Calculated properties

bare amorphous InGaZnO4, surface Zn atom (bonded to 4 O; 1.4 Å below the adsorbate-free surface's top heavy atom) beside reacted SiH2I2 (split into H2ISi (on O) and I (on Zn)), coverage 0.86 per nm² | r2SCAN ΔSCF on r2SCAN+rVV10 geometries (remark: its lab check passed, but had no case like this; one small patch, and a learned potential made the glass; its calibration, in a metal, may not carry over; other products may be lower) | Zn 2p3/2 binding energy (referenced to the vacuum level of the adsorbate-free surface, calibrated to one measured line) 1027.34 eV